[DFT (PBEsol)] α-cristobalite SiO₂(101) surface with 4.9 single silanol groups per nm², band of the symmetric Si-Cl stretch of Cl bonded to Si (mixed with the skeletal bend at Si bonded to C, two Cl and O; one mode per cell) at the reacting site after the step O-H* + Si(nPr)Cl3 → O-Si(nPr)Cl2* + HCl, cell area 1.6 nm² (remark: not checked against measurements; the product may have lower forms; less sure, as it couples to atoms that were held): out-of-plane IR intensity per cell = 15 km/mol
[harmonic transition-state theory on rev-vdW-DF2] the reaction Mo((CH3)3CN)2(N(CH3)2)2* → Mo((CH3)3CN)2(N(CH3)2)* + N(CH3)2* on Mo(321) precovered with 7.8 O per nm², 1.67 nm² cell (remark: this method missed its lab check on clean surfaces' barriers; the layer rearranges into a higher form than its reference, and a lower one may exist; it may split as it lands; may be too fast, as any rise to the separated fragments isn't counted): base-10 logarithm of the forward reaction rate constant in s⁻¹ at 200 °C = 7.2, base-10 logarithm of the forward reaction rate constant in s⁻¹ at 300 °C = 8.2, base-10 logarithm of the forward reaction rate constant in s⁻¹ at 400 °C = 9.0